Simulation summary

## WTiO4 [Cmmm], +1% biaxial strain in the (010) plane
MACE-MPA-0 (machine-learned potential) results
remark: doubtful: it relaxed to a cell whose proportions differ from the given one's by over 8%
ΔE vs. the undeformed cell: 2.814 meV per atom
average in-plane stress (tensile positive): 3.849 GPa

## Ti4ZrN5 [I4/m, tetragonal], biaxial ε∥ = +1%, (001) plane
MACE-MPA-0 (machine-learned potential) results
ΔE vs. the undeformed cell: 3.300 meV per atom
average in-plane stress (tensile positive): 5.055 GPa

## Ga2InPSb2 [Imm2, orthorhombic], +2.4% uniaxial deformation along [100], cell otherwise fixed
DFT-PBE results
ΔE vs. the undeformed cell: 4.443 meV per atom
σ (uniaxial, tension positive): 2.003 GPa

## PbSn4Se5 [I4/mmm], +2.4% uniaxial strain along [100], other dimensions held
PET-OMAD-S (machine-learned potential) results
ΔE vs. the undeformed cell: 3.592 meV per atom
σ (uniaxial, tension positive): 1.721 GPa

## IrRhO4 [Cmmm, orthorhombic], under uniaxial strain of +0.8% in the [001] direction
MACE-MPA-0 (machine-learned potential) results
ΔE vs. the undeformed cell: 0.755 meV per atom
σ (uniaxial, tension positive): 2.756 GPa

## hafnium mononitride [P63/mmc, hexagonal], biaxial ε∥ = -3%, (0001) plane
PET-MAD-S 1.6 (machine-learned potential) results
ΔE vs. the undeformed cell: 37.82 meV per atom
average in-plane stress (tensile positive): -19.01 GPa

## Sn4RuMg [I4/mcm, tetragonal], biaxial ε∥ = +2.4%, (001) plane
PET-OMat-S (machine-learned potential) results
ΔE vs. the undeformed cell: 11.72 meV per atom
average in-plane stress (tensile positive): 3.390 GPa

## Al2InSc2N5 [R-3m, rhombohedral], +2% uniaxial deformation along [0001], cell otherwise fixed
DFT-PBEsol results
ΔE vs. the undeformed cell: 5.794 meV per atom
σ (uniaxial, tension positive): 9.095 GPa

## In2AsP [P3m1, trigonal], biaxial ε∥ = +2%, (0001) plane
AM05 results
ΔE vs. the undeformed cell: 7.804 meV per atom
average in-plane stress (tensile positive): 2.353 GPa

## Mg2SnSiAs4 [I-4], -1% biaxial strain in the (110) plane
DFT-PBE results
remark: doubtful: it includes the strain energy of another functional's geometry
ΔE vs. the undeformed cell: 6.842 meV per atom

## SnGe [R-3m], +1.5% biaxial strain in the (0001) plane
DFT (LDA) results
ΔE vs. the undeformed cell: 4.422 meV per atom
average in-plane stress (tensile positive): 1.656 GPa

## YSc5GaN7 [Cm], +2.4% biaxial strain in the (001) plane, other dimensions held
PET-OMAD-S+D3(BJ) (machine-learned potential) results
ΔE vs. the undeformed cell: 18.63 meV per atom
average in-plane stress (tensile positive): 10.61 GPa

## ReO3-type tungstic oxide, under uniaxial strain of -0.5% in the [110] direction
DFT-r2SCAN results
ΔE vs. the undeformed cell: 0.307 meV per atom
σ (uniaxial, tension positive): -1.226 GPa

## Bi2Mg2Ca [P-3m1, trigonal], under uniaxial strain of +0.5% in the [1-100] direction
DFT-r2SCAN results
ΔE vs. the undeformed cell: 0.147 meV per atom
σ (uniaxial, tension positive): 0.325 GPa

## zinc-blende cuprous chloride [F-43m, cubic], +2% uniaxial deformation along [001], cell otherwise fixed
PBE+D4 results
ΔE vs. the undeformed cell: 1.426 meV per atom
σ (uniaxial, tension positive): 1.132 GPa

## WS2, sheet, +2% uniaxial strain in its plane, at right angles to a shortest lattice vector
MACE-MPA-0+D3(BJ) (machine-learned potential) results
ΔE vs. the undeformed cell: 5.238 meV per atom
in-plane uniaxial stress (+ tensile, − compressive): 2.854 N/m